gaseous MoCl4(OtBu)⁻, triplet, anion of: (tert-butoxo)tetrachloromolybdenum
functional: ωB97X-D3(BJ)
largest ∠Cl–Mo–O: 116 degrees

gaseous MoCl4(OEt)⁻, triplet, anion of: tetrachloro(ethoxo)molybdenum
functional: ωB97X-D3(BJ)
largest ∠Cl–Mo–O: 118 degrees